Calculated properties

At the DFT (PBE) level, Zn substituting for Al in MgAl2 in I41/amd (under +1.5% of biaxial strain in the (001) plane, 1 in 16) (remark: doubtful: it includes the strain energy of another functional's geometry) shows a substitution energy of 0.0 eV.
At the rev-vdW-DF2 level, a Ga-for-Ge substitution (next to 1 S and 2 Se) in SnGe$_3$SSe$_3$ in Pm (1 of 12 replaced) (remark: doubtful: it includes the strain energy of another functional's geometry) shows a substitution energy of 0.3 eV.
At the DFT (PBEsol) level, an Ag-for-Pt substitution in Mo$_6$IrPt in Pm$\bar{3}$ (1 of 4 replaced) shows a substitution energy of 1.9 eV.
According to optB88-vdW, an In-for-W substitution in WMoS$_2$Te$_2$ in P3m1 (1 of 4 replaced) (remark: doubtful: it includes the strain energy of another functional's geometry) has a substitution energy of 3.3 eV.
According to r2SCAN+D3(BJ), a Te-for-Br substitution (site 2 of 4) in HfZrBr$_8$ in P2 (1 of 32 replaced) (remark: doubtful: it includes the strain energy of another functional's geometry) has a substitution energy of 2.8 eV.
According to revPBE, an O-for-N substitution (next to 1 Ge and 2 Si) in Ge$_3$Si$_3$N$_8$ in P$\bar{6}$ (1 of 24 replaced) (remark: doubtful: it includes the strain energy of another functional's geometry) has a substitution energy of 0.1 eV.
At the MACE-MPA-0 (machine-learned potential) level, Sb substituting for Si (next to 4 Pd and 4 Pt) in Pt2Pd2GeSi in Cm (1 in 6) (remark: doubtful) shows a substitution energy of 1.6 eV.
At the optB86b-vdW level, an In-for-Rh substitution in rutile-type RhO$_2$ (1 of 8 replaced) (remark: doubtful: it includes the strain energy of another functional's geometry) shows a substitution energy of -0.5 eV.
According to r2SCAN+D3(BJ), a Ga-for-Ge substitution in Ti$_2$SiGe in Pmmm (1 in every 8, with -1.2% equibiaxial strain parallel to (100) in the ordered crystal's frame) has a substitution energy of 0.1 eV.
According to PET-OMat-S (machine-learned potential), an Al-for-W substitution (site 2 of 2) in W$_2$MoVS$_8$ in Pmm2 (1 of 4 replaced) (remark: doubtful: it includes the strain energy of another functional's geometry) has a substitution energy of 2.2 eV.
At the DFT (PBE) level, the Cd(Al) defect (site 2 of 2) in ordered In0.5Ga0.5AlO3 in R3, no. 146 (substitution level 1/8) shows a substitution energy of 7.1 eV.
According to r2SCAN meta-GGA, a Sn-for-Ti substitution (site 2 of 2) in ZrTi$_4$N$_5$ in C2/m (1 of 12 replaced) has a substitution energy of 6.6 eV.
According to PET-OMat-S (machine-learned potential), Zn substituting for In in In in Fm-3m (1 in 27) has a substitution energy of 0.3 eV.
According to PET-OMat-S (machine-learned potential), an Ag-for-Cu substitution in θ-Al$_2$Cu in I4/mcm (1 of 8 replaced) has a substitution energy of 0.7 eV.
At the DFT (PBEsol) level, Bi substituting for Te in RuTe2 in Pa-3 (1 in 16) (remark: doubtful: it includes the strain energy of another functional's geometry) shows a substitution energy of 1.3 eV.
According to r2SCAN meta-GGA, an I-for-S substitution in La$_4$Se$_3$S in Pm$\bar{3}$m (1 of 4 replaced) has a substitution energy of 2.2 eV.
At the AM05 level, a Zn-for-Co substitution in CaF2-type CoSi$_2$ (1 of 8 replaced) shows a substitution energy of 2.4 eV.
According to r2SCAN meta-GGA, an Al-for-In substitution (site 4 of 4) in In$_4$P$_3$As in R3m (1 of 16 replaced) has a substitution energy of -0.6 eV.
At the DFT (PBE) level, an Ag-for-Cu substitution in WTaCuAl$_5$ in P4/mmm (1 of 4 replaced) shows a substitution energy of 0.9 eV.
At the MACE-MPA-0+D3(BJ) (machine-learned potential) level, a Pb-for-Al substitution (site 2 of 2) in In$_3$Al$_2$NAs$_4$ in Cm (1 of 6 replaced) shows a substitution energy of 1.7 eV.
At the r2SCAN meta-GGA level, a Mn-for-Sn substitution in NbSnS$_2$ in P6$_3$/mmc (1 of 8 replaced) shows a substitution energy of -0.1 eV.
At the DFT (PBEsol) level, an O-for-N substitution in rock-salt TiN (1 of 16 replaced) shows a substitution energy of -1.6 eV.
According to DFT-LDA, a Si-for-Sb substitution in InSb-I (1 of 16 replaced) (remark: doubtful: it includes the strain energy of another functional's geometry) has a substitution energy of 0.9 eV.
According to optB86b-vdW, an In-for-Al substitution (site 2 of 3) in Ru$_8$CuAl$_7$ in I4/mmm (1 of 14 replaced) (remark: doubtful: it includes the strain energy of another functional's geometry) has a substitution energy of 2.0 eV.
According to DFT (PBEsol), an I-for-Cl substitution (site 2 of 2) in CsRbO$_6$Cl$_2$ in R3m (1 of 6 replaced) (remark: doubtful: it includes the strain energy of another functional's geometry) has a substitution energy of -0.2 eV.
According to DFT (PBE), a Zn-for-In substitution (site 2 of 3) in In$_3$Al$_2$P$_4$As in Cm (1 of 9 replaced) (remark: doubtful: it includes the strain energy of another functional's geometry) has a substitution energy of 0.5 eV.
At the PW91 level, a C-for-N substitution (next to 4 Nb and 2 Ta) in TaNbN$_2$ in Pmm2 (1 of 16 replaced) (remark: doubtful: it includes the strain energy of another functional's geometry) shows a substitution energy of 2.0 eV.
According to r2SCAN meta-GGA, a P-for-Si substitution (site 4 of 4) in SiSn in P1 (1 of 16 replaced) has a substitution energy of 0.3 eV.
According to DFT (PBE), a Sn-for-Al substitution in AlGa$_3$Sb$_4$ in P$\bar{4}$3m (1 of 4 replaced) (remark: doubtful) has a substitution energy of 0.5 eV.
At the r2SCAN meta-GGA level, an As-for-S substitution (site 1 of 6) in HgZnS$_2$ in P3m1 (1 of 18 replaced) shows a substitution energy of 1.7 eV.
According to PET-OMat-S (machine-learned potential), Cl substituting for Te (next to 3 Mg and 1 Zn) in MgZnTe2 in P3m1 (1 in 18) has a substitution energy of -0.8 eV.
According to DFT (PBEsol), a Sn-for-Sb substitution (next to 3 Al and 1 In) in InAlSb$_2$ in R3m (1 of 14 replaced) has a substitution energy of 0.8 eV.